Calculated properties

Formula & Space group & Theory & Signed inversion gap at the r2SCAN level (positive if normal, negative if inverted) [eV] \\
\hline
PbCa$_2$ & Pnma, orthorhombic & r2SCAN with spin-orbit coupling & 0.49 \\
Y2Te3 & Cmcm & r2SCAN with spin-orbit coupling & 0.60 \\
AgLaCaSeS$_2$ & Pnma, orthorhombic & r2SCAN with spin-orbit coupling & 1.99 \\
NiFeAs$_6$ & C2/m, monoclinic & r2SCAN with spin-orbit coupling & -0.40 \\
PbRa$_2$ & Pnma, orthorhombic & r2SCAN with spin-orbit coupling & 0.31 \\
Co3Ge3Si4 & Im-3m & r2SCAN with spin-orbit coupling & 0.38 \\
GaGeSe & R-3m & r2SCAN with spin-orbit coupling & 0.65 \\
Ru3Ge4As3 & Im-3m & r2SCAN with spin-orbit coupling & 0.66 \\
Pd$_3$SeS$_2$ & P4$_2$/mmc, tetragonal & r2SCAN with spin-orbit coupling & -0.14 \\
TlSbTe$_2$ & R$\bar{3}$m, rhombohedral & r2SCAN with spin-orbit coupling & -0.04 \\
MgGa2As2Te2S2 & R-3m & r2SCAN with spin-orbit coupling & -0.15 \\
ZrPb$_6$O$_8$ & P2$_1$/c, monoclinic & r2SCAN with spin-orbit coupling & 2.18 \\